Calculated properties

With HSE06, we obtain for CoNiAs in Pnma a density of electronic states g(E) within roughly 0.4 eV on either side of the Fermi level of 0.273 states/eV per atom.
Calculations on S substituting for Se in In2GaTe2Se in C2 (1 in 5) with PBEsol yield a density of electronic states g(E) within roughly 0.4 eV on either side of the Fermi level of 0.400 states/eV per atom.
Calculations on monoclinic Sc2Co2RhSn2 in #8 with mBEEF yield a calculated energy gap of 0.00 eV.
Calculations on a mercury dopant on an aluminum site (Hg_Al) in fluorite-type platinum dialuminide (1 out of 16) with AM05 yield a density of electronic states g(E) within roughly 0.4 eV on either side of the Fermi level of 0.382 states/eV per atom.